DFT results

Formula; Symmetry; System; Functional; Remark; Heat of formation [eV atom⁻¹]
Hf2Zr2C; P-3m1; -; r²SCAN+D3(BJ); -; -0.5
Re2MoS5Te; Cm, monoclinic; -; BEEF-vdW; -; -0.4
HfSeH2; I4mm, tetragonal; -; PET-OMat-S (machine-learned potential); -; -0.7
LaAgIn2; R3m, rhombohedral; -; PBEsol; -; -0.4
Lu2AsTe; R-3m, rhombohedral; -; r²SCAN; -; -1.6
SnBr2I2; C2/c, monoclinic; -; LDA; -; -0.8
TaPdGe; P63mc; -; optB86b-vdW; -; -0.3
MgCdGe2Bi2As2; C2, monoclinic; -; PBEsol; -; 0.0
Mg2SiSn; I4/mmm, tetragonal; -; PBEsol; -; 0.0
Rb5NaSOTe; P4mm, tetragonal; -; HSE06; -; -1.0
YCuTl5; P4/mmm, tetragonal; -; LAK; doubtful: it includes the strain energy of another functional's geometry; 0.2
LaYO2H2; P-4m2, tetragonal; 2:2 superlattice; r²SCAN; -; -2.4